Crystal  Space group  Case  Functional  G₀W₀ quasiparticle gap opening relative to HSE06 [eV]
triclinic (NO<sub>2</sub>)Zr<sub>6</sub>(SO<sub>4</sub>)<sub>5</sub>F<sub>15</sub>  No. 1  start: HSE06  derived from G₀W₀@HSE06  3.39
cubic Mg<sub>3</sub>CdTe<sub>4</sub>  No. 215  -  derived from G₀W₀@HSE06  0.73
monoclinic Pt<sub>8</sub>ReO<sub>4</sub>(PO<sub>4</sub>)(SO<sub>4</sub>)<sub>6</sub>  No. 3  -  derived from G₀W₀@HSE06  1.30
orthorhombic HgZnF<sub>4</sub>  No. 36  -  derived from G₀W₀@HSE06  1.81
ZnTe  P42/mnm  -  derived from G₀W₀@HSE06  0.48
triclinic Na<sub>2</sub>Cd<sub>12</sub>S<sub>15</sub>  No. 1  start: HSE06  derived from G₀W₀@HSE06  0.69
Cs3Cd2VS6  C2/c  start: HSE06  derived from G₀W₀@HSE06  0.72
AgBiF4  I41/amd  -  derived from G₀W₀@HSE06  1.69
rhombohedral Na<sub>6</sub>Cd<sub>2</sub>O<sub>2</sub>(O<sub>2</sub>)<sub>3</sub>  No. 160  -  derived from G₀W₀@HSE06  1.71
Cs2Cd3S6  C2/c  start: HSE06  derived from G₀W₀@HSE06  0.79
CaPb(BO3)2  R-3  -  derived from G₀W₀@HSE06  1.18